- Cu2ZnSiSe4 in I-4: DFT-r2SCAN enthalpy of formation -0.5 eV/atom
- Pd2Nb in Immm: DFT-r2SCAN enthalpy of formation -0.4 eV/atom